Compound	System	Method	Remark	¹⁷O quadrupolar coupling constant C_Q [MHz]
InGaZnO₄ (amorphous, quench rate = 270 K/ps)	O atom (bonded to 1 In and 2 Ga; 2.79 Å from the defect) at an O vacancy holding two H (charge +2; as one H on metal and a hydroxyl; the missing O was bonded to 1 In, 1 Ga and 2 Zn; nearest metals Ga at 1.8 Å, In at 2.1 Å, Zn at 2.4 Å, Zn at 2.5 Å and In at 3.5 Å)	LAK on r2SCAN geometries	such values missed their lab check; a learned potential made the glass	5.17